Compound & Symmetry & System & Theory & Result \\
\hline
monoclinic sodium cobalt oxide Na4Co3O6 & Cm & - & PBE+U & formation energy per atom -1.50 eV atom⁻¹ \\
MnSO4 & Cmcm & - & HSE03 & calculated energy gap 4.71 eV \\
Ti6SnSb & P-6m2 & at 7.5 GPa & WC & density of states within about 0.2 eV of the Fermi energy 1.163 states/eV per atom \\
orthorhombic ordered W0.5Mo0.5O3 & Pmma & ε_biax = +1% in the (100) plane & PBE & cell length a 7.530 Å; b 7.614 Å; c-axis lattice parameter 4.108 Å; density ρ 5.299 g/cm3; average nearest-neighbor distance ⟨d_NN⟩ 1.826 Å; minimum distance from O to its nearest neighbors 1.713 Å \\
orthorhombic InAl5P2As4 & Pmm2 & ε_biax = -2.4% in the (010) plane & PBEsol & calculated energy gap 0.88 eV \\
trigonal intermetallic TaCoMo & P3m1 & - & PBE & cell volume per atom 15.2 Å³/atom \\
CdInS2Cl & P2/m & - & WC & average electron effective mass 0.18 m0 \\
rhombohedral intermetallic Co3In2 & R-3m & - & PET-OMat-S (machine-learned potential) & bulk modulus B 99 GPa \\